β-nickel monoaluminide; r2SCAN meta-GGA; smallest principal value of the plasma frequency tensor 7.35 eV; largest principal plasma frequency 7.35 eV; ωp (E ∥ a) 7.35 eV; plasma energy along the b direction 7.35 eV; c-axis plasma frequency 7.35 eV; rms Fermi velocity 7.84 10⁵ m/s